r2SCAN predicts that wurtzite-derived N3PZn2 (-1.2% uniaxial strain along [100]) has a mean electron effective mass of 0.33 m_e. PBEsol predicts that Cu3MnZn4 (#123) (-1.5% biaxial strain in the (100) plane) has a volume of 12 Å³/atom. PBEsol+SOC gives Cl4GeMn (#12) a largest spin moment on one atom of 4.424 μB and a largest orbital moment on one atom, in size of 0.003 μB. LDA predicts that Mn2Ti3AlS8 (R-3m) has a density of states within about 0.4 eV of the Fermi level of 0.632 states/eV per atom, a spin polarisation near the Fermi level of -40.79 % and a largest spin moment on one atom of 4.422 μB. SevenNet-l3i5 (machine-learned potential) gives La2Rh2PdSn3 (Amm2) (+1% biaxial strain in the (001) plane) a volume of 24 Å³/atom. r2SCAN+rVV10 gives Cl2MnN3SSe (#2) a formation energy of -0.1 eV/atom. r2SCAN+D3(BJ)+SOC predicts that beta-oxygen (O) (+2% biaxial strain in the (0001) plane) has a largest spin moment on one atom of 0.831 μB and a largest orbital moment on one atom, in size of 0.000 μB. HSE06 gives CuPt12Re3 (#123) a volume of 15 Å³/atom. HSE06+D3 gives Cl3Y (#59) a calculated smallest direct gap of 5.144 eV and a median energy of the optical transitions of 10.35 eV. PBEsol predicts that CuCo2Sn2 (Pmma) has a volume of 15 Å³/atom. PBEsol predicts that Bi2CaHfO6 (#146) has a calculated band gap of 3.1 eV. r2SCAN+SOC predicts that Ge3InIr4Mg2 (#115) (remark: doubtful: it includes the strain energy of another functional's geometry) has a formation energy of -0.3 eV/atom.